{"formula": "Ga2In2Au7", "sg": "C2/m", "case": "-1% biaxial strain in the (001) plane", "xc": "PET-OMAD-S (machine-learned potential)", "volume per atom [Å³/atom]": 19.2}
{"formula": "Sc2AsTe", "sg": "P63/mmc", "xc": "HSE06", "volume per atom [Å³/atom]": 22.6}